DFT results

Calculations on a C atom (bonded to 3 H and C) of intact adsorbed acetic acid on hydroxylated α-Al2O3(0001) surface with 5.1 terminal and 5.1 bridging OH groups per nm² (adsorbed at a surface density of 0.73 × 10¹⁴ per cm²) with r2SCAN ΔSCF on r2SCAN+rVV10 geometries (remark: not checked against measurements; a bond of the surface opens) yield a C 1s CLS vs. the C site with 3 H and one C as bonded neighbors in gas-phase AcOH of 0.15 eV, an initial-state C 1s binding energy shift with respect to C bound to 3 H and another C in gaseous AcOH of 1.20 eV and a final-state contribution to the C 1s core-level shift relative to C bonded to 3 H and C in gas-phase AcOH of -1.05 eV. With RPBE ΔSCF on r2SCAN+rVV10 geometries, we obtain for a C atom (in C5H4; bonded to H and 2 C, and to Ir of the surface; C-C 1.48 to 1.49 Å, C-surface Ir 2.08 Å; one of 2 alike) of the adsorbed product of the step C5H5* → C5H4* + H* (earlier: Cp is adsorbed alone) on bare Ir(111) (coverage 0.98 per nm²) (remark: not checked against measurements; the product may have lower forms) a core-level C 1s binding-energy shift (relative to C bonded to H and 2 C in gaseous CpH, C-C 1.35 to 1.46 Å, after adding the adsorbate-free surface's work function) of -1.01 eV. With PBEsol ΔSCF on r2SCAN+rVV10 geometries, we obtain for a C atom (in C6H17N2Si; bonded to 2 H and Si, and to Si of the surface) of reacted SiMe2(NMe2)2 (split into C6H17N2Si (on N and Si) and H (on N)) on bare β-Si3N4 (0001) surface (adsorbed at a surface density of 0.67 × 10¹⁴ per cm²) (remark: not checked against measurements; the surface is metastable, as it has a lower form; other products may be lower) a C 1s CLS (ref.: C bonded to 3 H and 1 Si in BDMADMS gas) of -0.21 eV. Calculations on a C atom (in C2H6Al; bonded to 3 H and Al) of reacted AlHMe2 (split into C2H6Al (on Si and Ti) and H (on Si and Ti)) on clean C54-TiSi2(001) (adsorbed at a surface density of 0.64 × 10¹⁴ per cm²) with RPBE ΔSCF on r2SCAN+rVV10 geometries (remark: not checked against measurements; the thin slab distorts; the surface is metastable, as it has a lower form; other products may be lower) yield a core-level C 1s binding-energy shift (relative to C bonded to 3 H and Al in gaseous AlHMe2, after adding the adsorbate-free surface's work function) of -1.85 eV. With HSE06 ΔSCF on r2SCAN+rVV10 geometries, we obtain for a C atom (bonded to 3 H and C; one of 4 alike) of intact adsorbed SiH3(NiPr2) on hydroxyl-covered monoclinic HfO2(-111) with OH densities of 2.3 nm⁻² (terminal) and 2.3 nm⁻² (bridging) (adsorbed at a surface density of 0.76 × 10¹⁴ per cm²) (remark: not checked against measurements) a C 1s CLS vs. the C site with 3 H and one C as bonded neighbors in gas-phase SiH3(NiPr2) of -0.75 eV. Calculations on a C atom (bonded to 2 N, and to Ti of the surface) of intact adsorbed 1,3-dimethylimidazol-2-ylidene on hydroxylated anatase TiO2 (001) facet with 4.7 singly coordinated OH groups per nm² (adsorbed at a surface density of 0.78 × 10¹⁴ per cm²) with r2SCAN ΔSCF on r2SCAN+rVV10 geometries (remark: not checked against measurements; the real surface's full reconstruction is left out; at best metastable, as a reacted form is lower) yield a C 1s binding energy shift with respect to the C atom bonded to 2 N in IMe vapour of 0.98 eV, an initial-state part of the C 1s shift (relative to C bonded to 2 N in gaseous IMe) of 2.49 eV and a final-state (screening) part of the C 1s shift (relative to C bonded to 2 N in gaseous IMe) of -1.51 eV. With PBEsol ΔSCF on r2SCAN+rVV10 geometries, we obtain for a C atom (bonded to 2 H, O and C) of intact adsorbed EtOH on bare Ta(110) surface (adsorbed at a surface density of 0.81 × 10¹⁴ per cm²) (remark: not checked against measurements; at best metastable, as a reacted form is lower) a core-level C 1s binding-energy shift (relative to C bonded to 2 H, O and C in gaseous EtOH, after adding the adsorbate-free surface's work function) of -0.99 eV. With HSE06 ΔSCF on r2SCAN+rVV10 geometries, we obtain for a C atom (in a molecule with no bond to the surface; bonded to 2 N) of intact adsorbed 1,3-dimethylimidazol-2-ylidene on Si(100)-(2×1), with one OH and one H on each dimer, and every OH on the same side of the row (coverage 0.85 per nm²) (remark: not checked against measurements; the surface is metastable, as it has a lower form; at best metastable, as a reacted form is lower; less sure, as electrons probably drifted into a level that the hole pulls down) a C 1s binding energy shift with respect to the C atom bonded to 2 N in IMe vapour of 0.35 eV. Calculations on a C atom (bonded to 2 H, N and C) of intact adsorbed (3-aminopropyl)triethoxysilane on bare Cu(111) surface (adsorbed at a surface density of 0.67 × 10¹⁴ per cm²) with PBEsol ΔSCF on r2SCAN+rVV10 geometries (remark: not checked against measurements) yield a core-level C 1s binding-energy shift (relative to C bonded to 2 H, N and C in gaseous APTES, after adding the adsorbate-free surface's work function) of -0.31 eV. Calculations on a C atom (in C4H12NSi; bonded to 3 H and C; one of 2 alike) of the adsorbed product of the step O-H* + SiH2(NEt2)2 → O-SiH2(NEt2)* + HNEt2 on hydroxylated bixbyite In2O3(111), with 3.4 bridging OH per nm² (coverage 0.56 per nm²) with r2SCAN ΔSCF on r2SCAN+rVV10 geometries (remark: not checked against measurements; the product may have lower forms) yield a shift in C 1s core-electron binding energy from that of C bonded to 3 H and C in gas-phase SiH2(NEt2)2 of -1.13 eV, an initial-state part of the C 1s shift (relative to C bonded to 3 H and C in gaseous SiH2(NEt2)2) of -0.18 eV and a final-state (screening) part of the C 1s shift (relative to C bonded to 3 H and C in gaseous SiH2(NEt2)2) of -0.95 eV. Calculations on a C atom (bonded to 3 H and C; one of 2 alike) of intact adsorbed AlMe2(OiPr) on uncovered, distorted (100) face of TaN in its cubic phase (adsorbed at a surface density of 0.65 × 10¹⁴ per cm²) with PBEsol ΔSCF on r2SCAN+rVV10 geometries (remark: not checked against measurements; the thin slab distorts; the surface is metastable, as it has a lower form; the slab is probably too thin, so it may be 0.4 eV off; the hole is probably overscreened in this small cell) yield a core-level C 1s binding-energy shift (relative to C bonded to 3 H and C in gaseous AlMe2(OiPr), after adding the adsorbate-free surface's work function) of -1.09 eV. With PBEsol ΔSCF on r2SCAN+rVV10 geometries, we obtain for a C atom (bonded to 3 H and C) of intact adsorbed HNEtMe on bare Ru(0001) surface (adsorbed at a surface density of 0.99 × 10¹⁴ per cm²) (remark: not checked against measurements) a core-level C 1s binding-energy shift (relative to C bonded to 3 H and C in gaseous HNEtMe, after adding the adsorbate-free surface's work function) of -0.88 eV. With r2SCAN ΔSCF on HSE06 geometries, we obtain for a C atom (bonded to 1 H at 1.09 Å and 3 Si at 1.88 Å; bonded to the added H; 4.0 Å into the 4H-SiC from the interface) at interstitial H (charge +1; 2.9 Å into the 4H-SiC from the interface) in a stack of SiO2/4H-SiC(1-100) (remark: atoms' shifts narrowly missed their lab check; one small model of the interface) a C 1s CLS vs. the mean BE inside defect-free 4H-SiC of 0.97 eV. Calculations on a C atom (in C2H6N; bonded to 3 H and N; one of 2 alike) of reacted Ta(NMe2)5 (split into C8H24N4Ta (on Ni and Si) and C2H6N (on Ni and Si)) on bare NiSi(010), in the setting Pnma, whose b is the shortest axis (coverage 0.44 per nm²) with PBEsol ΔSCF on r2SCAN+rVV10 geometries (remark: not checked against measurements; the thin slab distorts; the surface is metastable, as it has a lower form; other products may be lower) yield a C 1s XPS chemical shift vs. C bonded to 3 H and N in gas-phase Ta[N(CH3)2]5 (adsorbate-free surface work function added) of -0.23 eV. With PBEsol ΔSCF on r2SCAN+rVV10 geometries, we obtain for a C atom (in C7H12NOZr; bonded to H, 2 C and Zr; one of 5 alike) of the adsorbed product of the step O-Zr(C5H5)(NMe2)2* + H2O → O-Zr(C5H5)(NMe2)(OH)* + HNMe2 (earlier: ZrCp(NMe2)3 binds at O-H and loses NMe2 as HNMe2) on hydroxylated (0001) slab of hexagonal La2O3 (OH coverage: 10.0 nm⁻²) (adsorbed at a surface density of 0.83 × 10¹⁴ per cm²) (remark: not checked against measurements; one of several forms of this termination; the surface is metastable, as it has a lower form; the product may have lower forms; a little less sure, as it converged slowly) a C 1s core-level shift (CLS) vs. C bonded to H, 2 C and Zr in gas-phase ZrCp(NMe2)3 of -1.72 eV. Calculations on a C atom (in C9H24HfN3; bonded to 3 H and N; 2.5 Å above the adsorbate-free surface's top heavy atom) of the adsorbed product of the step O-H* + Hf(NEtMe)4 → O-Hf(NEtMe)3* + HNEtMe on hydroxylated wurtzite ZnO(10-10) bearing terminal OH, bridging OH and H2O at 3.0, 3.0 and 3.0 per nm² respectively (adsorbed at a surface density of 0.75 × 10¹⁴ per cm²) with r2SCAN ΔSCF on r2SCAN+rVV10 geometries (remark: not checked against measurements; the product may have lower forms) yield a C 1s core-level shift (CLS) vs. C bonded to 3 H and N in gas-phase TEMAH, averaged over 4 such atoms of -0.61 eV, an initial-state effect on the C 1s CLBE shift, referenced to C bonded to 3 H and N in Hf(NEtMe)4 vapor, mean over 4 such atoms of 0.17 eV and a final-state part of the C 1s binding-energy shift vs. the mean of 4 C atoms bonded to 3 H and N in gas-phase Hf(NEtMe)4 of -0.78 eV.